Compound; System; Method; Remark; Result
clean (100) surface of TiN; "surface Ti atom (bonded to 5 N, and to F of the adsorbate; 0.1 Å below the adsorbate-free surface's top heavy atom; one of 2 alike) beside intact adsorbed SiF2, surface coverage 0.86 nm⁻²"; PBEsol ΔSCF on r2SCAN+rVV10 geometries; "its lab check passed, but had no case like this; its calibration, in a metal, may not carry over"; core-level Ti 2p3/2 binding energy (from the Fermi level, calibrated to one measured line) 454.88 eV
bare C54-TiSi2(001); "surface Ti atom (bonded to 8 Si, and to Cl and Al of the adsorbate; 0.1 Å above the adsorbate-free surface's top heavy atom) beside reacted AlMeCl2 (inserted into a surface bond), coverage 0.64 per nm²"; PBEsol ΔSCF on r2SCAN+rVV10 geometries; "its lab check passed, but had no case like this; the thin slab distorts; the surface is metastable, as it has a lower form; its calibration, in a metal, may not carry over; other products may be lower"; core-level Ti 2p3/2 binding energy (from the Fermi level, calibrated to one measured line) 454.10 eV
bare anatase TiO2(101); "surface Ti atom (bonded to 5 O, and to O of the adsorbate; 0.7 Å below the adsorbate-free surface's top heavy atom) beside intact adsorbed H2O2, coverage 0.86 per nm²"; PBEsol ΔSCF on r2SCAN+rVV10 geometries; "its calibration, in a metal, may not carry over; less sure for a transition metal in a compound"; core-level Ti 2p3/2 binding energy (from the vacuum level of the adsorbate-free surface, calibrated to one measured line) 462.99 eV
MIM structure with a monoclinic HfO₂(010) dielectric and TiN(001) electrodes; "Ti atom (bonded to 4 N at 2.00 to 2.09 Å, 1 F at 2.27 Å and 1 O at 2.29 Å; bonded to the added F; in the electrode's outer plane) at F on N's site (in the electrode's outer plane) in a stack"; LAK ΔSCF on r2SCAN geometries; "atoms' shifts narrowly missed their lab check; one small model of the interface; the stack has a lower, rebuilt form"; "core-level Ti 2p3/2 binding energy (from the Fermi level, calibrated to one measured line) 454.69 eV; core-level Ti 2p binding-energy shift (relative to the mean line inside the electrode without the defect) -0.28 eV"